Calculated properties

[r²SCAN+rVV10] a rearranged form of fluorinated wurtzite ZnO(10-10), with F, after replacing 1.5 O per nm² by 2 F each, 1.34 nm² cell (remark: a rebuilt layer, which a real surface needn't reach): mean Bader charge (added F bonded to 3 Zn, with at least one of those over 0.6 Å above it) = -0.79 e, mean F-Zn bond length (added F bonded to 3 Zn, with at least one of those over 0.6 Å above it) = 2.073 Å
[r²SCAN+rVV10 with HSE06 band edges] In4AsP3 (P-43m), chlorine interstitial defect, ordered alloy (remark: a lower state may be missing): transition level above valence band (+1/-1) = 0.87 eV, transition level below conduction band (+1/-1) = 0.28 eV
[ωB97X-D3(BJ)] gaseous AlFBr⁺, singlet, cation of: bromofluoroaluminium: zero-point energy = 0.109 eV
[a collision-limit estimate on ωB97M(2)//PBE0-D3(BJ)] the gas-phase reaction Ir(EtCp)(CO)2 → Ir(CO)2 + EtCp (remark: not checked against measurements; far from the other functionals; spin-orbit coupling is treated only roughly): log10 of an upper bound on the high-pressure rate constant in s⁻¹ (200 °C) = -27.9, log10 of an upper bound on the high-pressure rate constant in s⁻¹ (300 °C) = -19.6, log10 of an upper bound on the high-pressure rate constant in s⁻¹ (400 °C) = -13.8
[r²SCAN on HSE06 geometries] IGZO (P2/m), substitutional osmium impurity at the gallium site, Ga and Zn ordered in rows, charge +2, spin 1/2, about Cs symmetry, nucleus: O with 1 Os at 1.82 Å, 1 Ga at 2.01 Å and 1 Zn at 2.15 Å, 1.82 Å from the atom with the most spin, mean of 2 alike: quadrupole coupling eQVzz/h of ¹⁷O = 6.84 MHz, net spin on the atom (in its Voronoi cell) = 0.111 electrons
[harmonic transition-state theory on RPBE//rev-vdW-DF2] elementary step cyclo[C(O)CH2CHCHCHCH2CH2CH]* + O* -> cyclo[C(O)CH2CHCHCHCHCH2CH]* + OH* on the Cu(111) surface: log10 of the forward rate constant in s⁻¹ (200 °C, per site at unit coverages) = 8.6, log10 of the forward rate constant in s⁻¹ (300 °C, per site at unit coverages) = 9.3, log10 of the forward rate constant in s⁻¹ (400 °C, per site at unit coverages) = 9.9, log10 of the backward rate constant in s⁻¹ (300 °C, per site at unit coverages) = 6.4
[rev-vdW-DF2] (110) face of bare molybdenum, ordered monolayer of the alkyne C8H6 (R-C≡CH → RCC* + ½ H2, R = phenyl), 4.09 molecules/nm², 2 per cell (remark: this kind of calculation missed its lab check; such changes were mostly too negative): change in work function on coating = -0.78 eV
[HSE06-D3(BJ)//r²SCAN+rVV10] amorphous SiO2 with 4.1 OH per nm², MoO2Cl2 adsorbed on a full inhibitor layer of butyl(dimethylamino)dimethylsilane (bound by SiMe2(nBu)(NMe2) + H* → SiC6H15* + C2H7N; 2.1 per nm²), 1.45 nm² cell (remark: not checked against measurements; one patch of a glass that a learned potential made; the slab has a lower form): molecular adsorption energy (negative if bound) = -0.68 eV
[HSE06 ΔSCF on r²SCAN+rVV10 geometries] amorphous Al2O3 surface at a coverage of 7.2 OH per nm², Co atom (bonded to 7 C) of intact adsorbed CoCp(CO)2, adsorbed at an areal density of 0.90/nm² (remark: its lab check passed, but had no case like this; one small patch, and a learned potential made the glass; the surface is metastable, as it has a lower form; its calibration, in a metal, may not carry over; less sure for a transition metal in a compound): core-level Co 2p3/2 binding energy (from the vacuum level of the adsorbate-free surface, calibrated to one measured line) = 786.63 eV
[RPBE ΔSCF on r²SCAN+rVV10 geometries] clean (111) surface of rhodium, C atom (bonded to 3 F and C; C-F 1.34 to 1.35 Å, C-C 1.51 Å) of intact adsorbed hexafluoroacetylacetone (enol), adsorbed at an areal density of 1.01/nm² (remark: its lab check passed, but had no case like this): core-level C 1s binding energy (from the Fermi level, calibrated to one measured line) = 291.32 eV
[HSE06 on r²SCAN geometries] amorphous 3:1:2 indium-gallium-zinc oxide, O atom (neighbours In at 2.09 Å (which has 5 O), In at 2.16 Å (6 O), In at 2.19 Å (6 O); 3.59 Å from the defect) at an O vacancy (charge +2; the missing O was bonded to 2 In and 1 Ga; nearest metals Ga at 2.4 Å, In at 2.6 Å, Ga at 3.2 Å, In at 3.3 Å and Zn at 3.4 Å) (remark: such values missed their lab check; a learned potential made the glass): quadrupole coupling C_Q of ¹⁷O = 5.83 MHz, field-gradient asymmetry η = 0.39
[harmonic transition-state theory on RPBE//rev-vdW-DF2] reaction RuCp2* → Ru(Cp)* + (Cp)* on Ru(10-15) precovered with 1.8 (Cp) per nm², supercell area of 1.69 nm² (remark: the barrier may be too high, as the path starts above the reactants' lowest state; may be too fast, as any rise to the separated fragments isn't counted; the reactant is unbound in this method, so this means little): log10 of the forward rate constant in s⁻¹ (200 °C) = 2.7, log10 of the forward rate constant in s⁻¹ (300 °C) = 4.4, log10 of the forward rate constant in s⁻¹ (400 °C) = 5.7
[one-shot HSE06 on r²SCAN+rVV10 orbitals and geometries] isolated slab with 6 metal-atom layers built from bulk P21/c HfO2 in the (-111) orientation, adsorbate-free, 2 Sm substituted for Hf and 1 O removed per 44 Å² cell, Sm at the film center (remark: not checked against measurements): solution energy (taking up bixbyite Sm2O3 and giving off monoclinic HfO2) = 0.865 eV per Sm
[hybrid DFT (HSE06)] 4H-silicon carbide, substitutional phosphorus impurity at the carbon site adjacent to a carbon vacancy, 4H polytype, charge +2, spin 1/2, on the quasi-cubic site of C and the quasi-cubic site of C, about C1 symmetry, nucleus: Si with 3 C at 1.84 to 1.88 Å, 3.23 Å from the atom with the most spin: net spin on the atom (in its Voronoi cell) = 0.185 electrons, net s spin on the atom (in its PAW sphere) = 0.011 electrons, net p spin on the atom (in its PAW sphere) = 0.059 electrons, net d spin on the atom (in its PAW sphere) = 0.005 electrons
[transition-state theory on rev-vdW-DF2//r²SCAN+rVV10] β-Si3N4(0001) with mixed OH/NH termination (6.0 and 6.0 groups per nm², respectively), reaction O-H* + RuCpEt(CO)2 → O-RuEt(CO)2* + CpH (RuCpEt(CO)2 = dicarbonyl(cyclopentadienyl)(ethyl)ruthenium), 1.50 nm² surface unit cell, gas-phase pressure of 10 Pa (remark: this method missed its lab check on sticking probabilities; the slab has a lower form; with estimated vibrations): log10 of the rate constant of the reaction from the adsorbed state in s⁻¹ (250 °C) = -2.2
[RPBE] threefold-coordinated Si atom bonded to two Ge and one O close to the interface between a HfO2/SiO2 bilayer and Si0.75Ge0.25(001) epitaxially strained to Si, 0.4 Å into the Si0.75Ge0.25 from interface 4, the lower (001) face of Si0.75Ge0.25 against SiO2, total charge 0, reaction: among the atoms of Si-H + HCl, a step that breaks Si-H, O-H and Hf-Cl and forms Si-Cl and H-H (remark: one path at one site in one model; a more direct path may be much lower; not checked against measurements): forward barrier = 1.88 eV